DFT results

[r2SCAN] D019 MoCo3, biaxially strained by +1% in the (0001) plane, cell otherwise fixed: net magnetization = 0.46 μB/atom
[revTPSS] Sc2MnAgC (space group P4/mmm), +0.75% shear strain between [001] and [110]: net magnetization = 0.00 μB/atom